Zn–Hf pair (neutral atoms, isolated), lowest electronic state found, relative to the separate atoms
functional: scalar-relativistic CCSD(T)
remark: not checked against measurements; lacks spin-orbit coupling, which matters here
pair potential V(r) at r = 1 Å: 155.7 eV
pair potential V(r) at r = 1.1 Å: 98.46 eV
pair potential V(r) at r = 1.2 Å: 63.04 eV
pair potential V(r) at r = 1.3 Å: 41.08 eV
pair potential V(r) at r = 1.4 Å: 27.34 eV
pair potential V(r) at r = 1.5 Å: 18.59 eV

an isolated pair of neutral In and Pb atoms, lowest electronic state found, relative to the separate atoms
functional: scalar-relativistic r2SCAN
remark: not checked against measurements; lacks spin-orbit coupling, which matters here
pair potential V(r) at r = 2 Å: 3.691 eV
pair potential V(r) at r = 2.2 Å: 0.551 eV
pair potential V(r) at r = 2.4 Å: -1.117 eV
pair potential V(r) at r = 2.6 Å: -1.837 eV

Cl–Ar pair (neutral atoms, isolated), lowest electronic state found, relative to the separate atoms
functional: scalar-relativistic CCSD(T)
remark: not checked against measurements
pair potential V(r) at r = 3 Å: 0.014 eV

an isolated pair of neutral Lu and Ir atoms, lowest electronic state found, relative to the separate atoms
functional: scalar-relativistic Hartree-Fock
remark: not checked against measurements; lacks spin-orbit coupling, which matters here
pair potential V(r) at r = 1.8 Å: 3.747 eV
pair potential V(r) at r = 2 Å: 0.830 eV

Mo–Ir pair (neutral atoms, isolated), lowest electronic state found, relative to the separate atoms
functional: scalar-relativistic MP2
remark: not checked against measurements
pair potential V(r) at r = 0.4 Å: 7409.9 eV
pair potential V(r) at r = 0.45 Å: 5161.8 eV
pair potential V(r) at r = 0.5 Å: 3646.2 eV
pair potential V(r) at r = 0.6 Å: 1960.8 eV
pair potential V(r) at r = 0.7 Å: 1128.3 eV
pair potential V(r) at r = 0.8 Å: 661.1 eV

Ga–Nb pair (neutral atoms, isolated), lowest electronic state found, relative to the separate atoms
functional: scalar-relativistic LDA
remark: not checked against measurements
pair potential V(r) at r = 0.3 Å: 8095.9 eV
pair potential V(r) at r = 0.35 Å: 5454.3 eV
pair potential V(r) at r = 0.4 Å: 3774.4 eV
pair potential V(r) at r = 0.45 Å: 2693.2 eV
pair potential V(r) at r = 0.5 Å: 1985.9 eV
pair potential V(r) at r = 0.6 Å: 1068.2 eV

Na–Sr pair (neutral atoms, isolated), lowest electronic state found, relative to the separate atoms
functional: scalar-relativistic PBE0
remark: not checked against measurements
pair potential V(r) at r = 1.1 Å: 58.90 eV
pair potential V(r) at r = 1.2 Å: 42.02 eV
pair potential V(r) at r = 1.3 Å: 30.08 eV
pair potential V(r) at r = 1.4 Å: 21.50 eV
pair potential V(r) at r = 1.5 Å: 15.49 eV
pair potential V(r) at r = 1.6 Å: 11.29 eV

an isolated pair of neutral Cr and As atoms, lowest electronic state found, relative to the separate atoms
functional: scalar-relativistic LDA
remark: not checked against measurements
pair potential V(r) at r = 0.6 Å: 706.4 eV
pair potential V(r) at r = 0.7 Å: 423.9 eV
pair potential V(r) at r = 0.8 Å: 263.1 eV
pair potential V(r) at r = 0.9 Å: 163.4 eV
pair potential V(r) at r = 1 Å: 101.5 eV
pair potential V(r) at r = 1.1 Å: 63.46 eV

an isolated pair of neutral Be and Y atoms, lowest electronic state found, relative to the separate atoms
functional: scalar-relativistic ωB97M-V
remark: not checked against measurements
pair potential V(r) at r = 0.8 Å: 92.09 eV
pair potential V(r) at r = 0.9 Å: 60.00 eV
pair potential V(r) at r = 1 Å: 39.05 eV
pair potential V(r) at r = 1.1 Å: 25.58 eV
pair potential V(r) at r = 1.2 Å: 17.06 eV
pair potential V(r) at r = 1.3 Å: 11.72 eV

an isolated pair of neutral Rh and Ir atoms, lowest electronic state found, relative to the separate atoms
functional: scalar-relativistic r2SCAN
remark: not checked against measurements; lacks spin-orbit coupling, which matters here
pair potential V(r) at r = 1.8 Å: 0.273 eV
pair potential V(r) at r = 2 Å: -2.808 eV
pair potential V(r) at r = 2.2 Å: -3.531 eV

He–V pair (neutral atoms, isolated), lowest electronic state found, relative to the separate atoms
functional: scalar-relativistic Hartree-Fock
remark: not checked against measurements
pair potential V(r) at r = 0.25 Å: 733.4 eV
pair potential V(r) at r = 0.3 Å: 492.6 eV
pair potential V(r) at r = 0.35 Å: 339.8 eV
pair potential V(r) at r = 0.4 Å: 240.3 eV
pair potential V(r) at r = 0.45 Å: 174.5 eV
pair potential V(r) at r = 0.5 Å: 130.0 eV

P–Cd pair (neutral atoms, isolated), lowest electronic state found, relative to the separate atoms
functional: scalar-relativistic MP2
remark: not checked against measurements
pair potential V(r) at r = 0.25 Å: 7756.0 eV
pair potential V(r) at r = 0.3 Å: 5158.7 eV
pair potential V(r) at r = 0.35 Å: 3586.8 eV
pair potential V(r) at r = 0.4 Å: 2516.7 eV
pair potential V(r) at r = 0.45 Å: 1806.5 eV
pair potential V(r) at r = 0.5 Å: 1331.8 eV

Y–Sn pair (neutral atoms, isolated), lowest electronic state found, relative to the separate atoms
functional: scalar-relativistic Hartree-Fock
remark: not checked against measurements
pair potential V(r) at r = 0.3 Å: 11422.0 eV
pair potential V(r) at r = 0.35 Å: 7853.7 eV
pair potential V(r) at r = 0.4 Å: 5432.6 eV
pair potential V(r) at r = 0.45 Å: 3858.4 eV
pair potential V(r) at r = 0.5 Å: 2837.2 eV
pair potential V(r) at r = 0.6 Å: 1644.5 eV

Ru–Pt pair (neutral atoms, isolated), lowest electronic state found, relative to the separate atoms
functional: scalar-relativistic ωB97M-V
remark: not checked against measurements
pair potential V(r) at r = 0.4 Å: 7765.1 eV
pair potential V(r) at r = 0.45 Å: 5389.4 eV
pair potential V(r) at r = 0.5 Å: 3828.1 eV
pair potential V(r) at r = 0.6 Å: 2084.0 eV
pair potential V(r) at r = 0.7 Å: 1200.0 eV
pair potential V(r) at r = 0.8 Å: 700.2 eV

H–Ga pair (neutral atoms, isolated), lowest electronic state found, relative to the separate atoms
functional: scalar-relativistic LDA
remark: not checked against measurements
pair potential V(r) at r = 0.05 Å: 6095.5 eV
pair potential V(r) at r = 0.07 Å: 3831.4 eV
pair potential V(r) at r = 0.1 Å: 2254.3 eV
pair potential V(r) at r = 0.125 Å: 1580.7 eV
pair potential V(r) at r = 0.15 Å: 1159.9 eV
pair potential V(r) at r = 0.2 Å: 672.8 eV

Zn–Se pair (neutral atoms, isolated), lowest electronic state found, relative to the separate atoms
functional: scalar-relativistic LDA
remark: not checked against measurements
pair potential V(r) at r = 1.2 Å: 37.51 eV
pair potential V(r) at r = 1.3 Å: 22.79 eV
pair potential V(r) at r = 1.4 Å: 13.36 eV
pair potential V(r) at r = 1.5 Å: 7.275 eV
pair potential V(r) at r = 1.6 Å: 3.365 eV
pair potential V(r) at r = 1.8 Å: -0.594 eV

an isolated pair of neutral P and Cr atoms, lowest electronic state found, relative to the separate atoms
functional: scalar-relativistic PBE0
remark: not checked against measurements
pair potential V(r) at r = 0.5 Å: 761.2 eV
pair potential V(r) at r = 0.6 Å: 450.0 eV
pair potential V(r) at r = 0.7 Å: 282.2 eV
pair potential V(r) at r = 0.8 Å: 172.8 eV
pair potential V(r) at r = 0.9 Å: 104.1 eV
pair potential V(r) at r = 1 Å: 63.89 eV

C–W pair (neutral atoms, isolated), lowest electronic state found, relative to the separate atoms
functional: scalar-relativistic PBE0
remark: not checked against measurements; lacks spin-orbit coupling, which matters here
pair potential V(r) at r = 1.4 Å: -1.558 eV
pair potential V(r) at r = 1.5 Å: -3.720 eV

Be–Cs pair (neutral atoms, isolated), lowest electronic state found, relative to the separate atoms
functional: scalar-relativistic LDA
remark: not checked against measurements
pair potential V(r) at r = 0.4 Å: 900.2 eV
pair potential V(r) at r = 0.45 Å: 674.5 eV
pair potential V(r) at r = 0.5 Å: 513.8 eV
pair potential V(r) at r = 0.6 Å: 306.1 eV
pair potential V(r) at r = 0.7 Å: 190.1 eV
pair potential V(r) at r = 0.8 Å: 124.3 eV

Pt–Pb pair (neutral atoms, isolated), lowest electronic state found, relative to the separate atoms
functional: scalar-relativistic LDA
remark: not checked against measurements; lacks spin-orbit coupling, which matters here
pair potential V(r) at r = 1.2 Å: 156.2 eV
pair potential V(r) at r = 1.3 Å: 100.4 eV
pair potential V(r) at r = 1.4 Å: 64.04 eV
pair potential V(r) at r = 1.5 Å: 39.48 eV
pair potential V(r) at r = 1.6 Å: 22.91 eV
pair potential V(r) at r = 1.8 Å: 5.005 eV

F–Cu pair (neutral atoms, isolated), lowest electronic state found, relative to the separate atoms
functional: scalar-relativistic MP2
remark: not checked against measurements
pair potential V(r) at r = 0.45 Å: 690.0 eV
pair potential V(r) at r = 0.5 Å: 492.1 eV
pair potential V(r) at r = 0.6 Å: 266.5 eV
pair potential V(r) at r = 0.7 Å: 153.7 eV
pair potential V(r) at r = 0.8 Å: 91.42 eV
pair potential V(r) at r = 0.9 Å: 53.74 eV

Cu–Ta pair (neutral atoms, isolated), lowest electronic state found, relative to the separate atoms
functional: scalar-relativistic ωB97M-V
remark: not checked against measurements; lacks spin-orbit coupling, which matters here
pair potential V(r) at r = 1 Å: 144.0 eV
pair potential V(r) at r = 1.1 Å: 87.88 eV
pair potential V(r) at r = 1.2 Å: 53.98 eV
pair potential V(r) at r = 1.3 Å: 33.38 eV
pair potential V(r) at r = 1.4 Å: 20.79 eV
pair potential V(r) at r = 1.5 Å: 12.97 eV

O–Pt pair (neutral atoms, isolated), lowest electronic state found, relative to the separate atoms
functional: scalar-relativistic LDA
remark: not checked against measurements
pair potential V(r) at r = 0.2 Å: 9721.9 eV
pair potential V(r) at r = 0.25 Å: 5995.8 eV
pair potential V(r) at r = 0.3 Å: 3880.4 eV
pair potential V(r) at r = 0.35 Å: 2590.9 eV
pair potential V(r) at r = 0.4 Å: 1794.0 eV
pair potential V(r) at r = 0.45 Å: 1280.9 eV

an isolated pair of neutral S and Co atoms, lowest electronic state found, relative to the separate atoms
functional: scalar-relativistic PBE0
remark: not checked against measurements
pair potential V(r) at r = 0.5 Å: 835.0 eV
pair potential V(r) at r = 0.6 Å: 482.2 eV
pair potential V(r) at r = 0.7 Å: 274.3 eV
pair potential V(r) at r = 0.8 Å: 153.7 eV
pair potential V(r) at r = 0.9 Å: 89.19 eV
pair potential V(r) at r = 1 Å: 53.78 eV